1. Cu₆BiAsTe₈ in No. 38: mBEEF (remark: doubtful: it includes the strain energy of another functional's geometry) Cu₃AsTe₄–Cu₃BiTe₄ mixing energy (I4̄2m endmembers as reference) 5.663 meV/atom